1. C8Nb3Ti5 (space group R3m), Sc_Ti (site 4 of 5), 6.67% Sc: r²SCAN density of states within about 0.4 eV of the Fermi level 0.248 states/eV per atom
2. La5MgSc2 (space group I4mm), neutral Mg_i, 32-atom cell: LDA density of states within about 0.4 eV of the Fermi level 1.359 states/eV per atom
3. La2Ir4GeAs3 (space group P-4m2), neutral Ge-on-As antisite (5-fold site), 30-atom cell: r2SCAN+SOC density of states within about 0.4 eV of the Fermi level 0.484 states/eV per atom
4. MnAl (space group Pm-3m), Mg substituting for Al, 1 in 16: BEEF-vdW density of states within about 0.4 eV of the Fermi level 0.926 states/eV per atom, spin polarisation near the Fermi level -29.65 %, net spin moment of the cell 42.38 μB, largest spin moment on one atom 2.743 μB